DFT results

Compound & System & Theory & Remark & Reaction energy for substituting Ir for Ni, consuming solid Ir and forming ferromagnetic solid Ni [eV] \\
\hline
substitutional Ir at the Ni site 5.0 Å below the Ni/Si-terminated NiSi(010) surface & axes b < a < c & RPBE on rescaled rev-vdW-DF2 geometries & the same calculation in rev-vdW-DF2 missed its lab check on pure metals & -0.41 \\